compound; space group; case; lab value; method; heat of formation [eV per atom]
orthorhombic KAgLa2Se4; Imma, orthorhombic; -; -; r²SCAN; -1.73
VO2; P-62c; -; VO2 (alpha, monoclinic, P21/c): formation enthalpy = -2.479 eV/atom (298 K); r²SCAN+U; -2.38
tetragonal CrWO4; I41md, tetragonal; -; -; r²SCAN+U; -2.25
tetragonal Ti4NiBi2; I4/mcm, tetragonal; spin polarization neglected; -; r²SCAN; -0.33
cubic Lu2MnS4; Fd-3m, cubic; -; -; PBE; -1.61
tetragonal LiCu2SbS4; P-42m, tetragonal; -; -; HSE06; -0.52
orthorhombic FrAtBr; Cmmm, orthorhombic; -; -; r²SCAN; -1.29
tetragonal Sc7Ni6Sb7; I-4m2, tetragonal; -; -; PBE; -0.89
Ba3O(CO4); I4/mcm; -; -; r²SCAN; -2.53
rhombohedral K3LaP6; R-3c, rhombohedral; -; -; r²SCAN+rVV10; -0.67
monoclinic CoVO(PO4); C2/c, monoclinic; -; -; r²SCAN+rVV10; -2.26
orthorhombic CoMnO4H; P21212, orthorhombic; -; -; r²SCAN; -1.53
Na2CuAlAs2; Ibam; -; -; r²SCAN; -0.56
double perovskite Ba2MgOsO6; -; -; -; r²SCAN; -2.47
cubic Zn3CrS4; P-43m, cubic; -; -; r²SCAN; -0.85
EuMg(CO3)2; R-3; -; -; r²SCAN; -2.29
ZrPt; Cmcm; -; formation enthalpy = -190 kJ/mol; r²SCAN; -1.21
monoclinic CuMg3Ni2O6; C2/m, monoclinic; -; -; r²SCAN+U; -2.03
trigonal Ag2NiO2; P-3m1, trigonal; -; -; r²SCAN; -0.63
monoclinic Na4(CO3)F2; C2, monoclinic; -; -; r²SCAN; -2.26
LaCoPd4; P4/mmm; -; -; PBE; -0.45
Nb2CoB2H; P4/mbm; no spin; -; r²SCAN; -0.52
tetragonal hafnium silicon telluride; P4/nmm, tetragonal; -; -; rev-vdW-DF2; -0.72
monoclinic LiGeI3; Cm, monoclinic; -; -; r²SCAN+D4; -0.67